| crystal | symmetry | method | result |
|---|---|---|---|
| GeSnSSe | R3m | DFT-PBEsol | bulk modulus 49 GPa |
| spinel zinc indate | Fd-3m, #227 | HSE06@PBE | calculated band gap 2.86 eV |